Calculated properties

With r2SCAN meta-GGA, we obtain for the copper manganese germanide Cu$_{2}$MnGe in P4/mmm a colour CIELAB (L*) of 81, a colour CIELAB (a*) of -1, a colour CIELAB (b*) of 6 and a colour CIELAB (C*) of 6. With r2SCAN+rVV10, we obtain for Sn3Se in Pmm2 a colour CIELAB (L*) of 84, a colour CIELAB (a*) of 1, a colour CIELAB (b*) of -3 and a colour CIELAB (C*) of 3.